DFT results

LDA run on orthorhombic magnesium silicon nitride, (1 0 0) slab, 13.3 Å thick layer finished: ionization potential = 5.1 eV
LDA run on Sn2Ge5Si in P3m1, In_Sn center (next to 1 Ge and 3 Si), 25% In-doped finished: calculated gap between filled and empty levels = 0.000 eV
EAM (force field) run on Zr2Ag in I4/mmm, (001) surface, 6.0 Å film finished: surface energy = 2.0 J/m²
LAK run on InGa3Se3S in P3m1, I_Se center (site 1 of 3), 1 out of 12 (remark: doubtful: the moment doesn't fit the electron count, so bands are partly filled on this k-mesh) finished: net spin moment of the cell = 0.778 μB, largest spin moment on one atom = 0.054 μB
MACE-MPA-0 (machine-learned potential) run on CdMg2ZnO4 in Amm2, In_Zn center, 1 out of 4 finished: substitution energy = 0.3 eV
GGA-PBE run on Ni2GeSi in P21, (0 0 1) slab, 14.1 Å thick layer finished: density of states within about 0.2 eV of the Fermi level = 0.466 states/eV per atom
GGA-PBEsol run on SnSi3 in P-6m2, In_Si center (next to 4 Si), 1 out of 24 (remark: doubtful: the k-mesh, or the interpolation on it, may be too coarse) finished: density of states within about 0.4 eV of the Fermi level = 0.109 states/eV per atom
PET-OMat-S (machine-learned potential) run on TaNbP2 in Cm, (010) surface, 8.3 Å film finished: surface energy = 2.6 J/m²
WC run on GeSb2Se2Te2 in R3m, sheet, 1 layer finished: mean electron effective mass = 0.10 electron masses
GGA-PBEsol run on Cu2ZnSnS4 in I-4, Nb substituting for Sn, 1 in 4 finished: lattice constant a = 5.367 Å, lattice constant c = 10.75 Å, mean distance from the doped site to its 4 nearest neighbours = 2.344 Å, change in volume per atom = -0.768 %
GGA-PBE run on tantalum(V) oxide in Pmmn, (0 1 0) slab, 19.7 Å thick layer finished: ionization potential = 5.6 eV
r²SCAN run on titanium monosilicide in Cmmm, Zr_Ti center, 1 out of 16 finished: density of states within about 0.4 eV of the Fermi level = 0.562 states/eV per atom
GGA-PBE run on Zr3Cl2F4, sheet (remark: doubtful: the cell and its end members may not have kept one structure) finished: energy of mixing from ZrCl2 and ZrF2 as such sheets = -12.04 meV/atom
PBE0@PBE run on MgZnO2 in I41/amd, (001) surface, 10.6 Å film finished: ionization potential = 6.3 eV
r²SCAN run on In3GaPSb3 in Amm2, v_Ga^{0} center, 32-atom cell, chemical potentials of the pure elements (remark: doubtful) finished: formation energy = 2.3 eV
r2SCAN+D3(BJ) run on GaTe in R3m, sheet, 1 layer finished: ionization potential = 5.6 eV [observed: GaTe (C2/m): ionisation energy = 4.95 eV]
GGA-PBE run on B2 WMo, (1 1 0) slab, 13.5 Å thick layer finished: density of states within about 0.2 eV of the Fermi level = 0.691 states/eV per atom
HSE06@PBE run on t-hafnium dioxide, (1 0 0) slab, 8.9 Å thick layer finished: electron affinity = 1.4 eV [observed: HfO2 (phase not stated): electron affinity = 2.5 eV]
LDA run on Fe6Co3PdNi2 in Cmmm finished: density of states within about 0.4 eV of the Fermi level = 1.108 states/eV per atom, spin polarisation near the Fermi level = -26.99 %, largest spin moment on one atom = 2.546 μB
SevenNet-0 (machine-learned potential) run on ZnCuAl4O8 in F-43m finished: shear modulus (Hill average) = 73.23 GPa, Young's modulus (Hill average) = 193.8 GPa, highest zone-centre vibration of the computed cell = 715.9 cm⁻¹, energy of mixing from CuAl2O4 and ZnAl2O4 in the I41/amd structure = 4.717 meV/atom, Poisson's ratio (Hill average) = 0.323, longitudinal speed of sound in a polycrystal = 7.957 km/s
GGA-PBE run on HfTi2Nb2C2N3 in Imm2 (remark: doubtful: it includes the strain energy of another functional's geometry) finished: energy of mixing from Ti3Nb2C2N3 and Hf3Nb2C2N3 in the Imm2 structure = 20.14 meV/atom
optB88-vdW run on TaMo in Cmmm, Mn_Mo center, 6.25% Mn-doped finished: density of states within about 0.4 eV of the Fermi level = 0.712 states/eV per atom
GGA-PBEsol run on GaAl2Sb3, (11-20) film, about 9 Å thick ({110} on the underlying cubic axes), with As for the outermost Sb finished: ionization potential = 4.9 eV
SevenNet-l3i5 (machine-learned potential) run on Ga5AlN5P in R3, Sn_Ga center (site 2 of 3), 1 out of 10 finished: substitution energy = 2.0 eV